Simulation summary

## In at the coincidence interface of Cu(111) with two sheets of graphene, lowest-energy site, 1 solute per 0.66 nm², 12:13 surface-cell match, 16.1° rotation, graphene strained -1.5% and -1.5%
r2SCAN+rVV10 results
remark: an idealized interface, with no sites tried inside the graphene
r_min(In–Cu) measured from the solute: 2.61 Å
r_min(In–C) measured from the solute: 3.03 Å
Bader charge on the In solute atom: 0.40 e
indium solute atomic volume from Voronoi analysis: 16.3 Å^3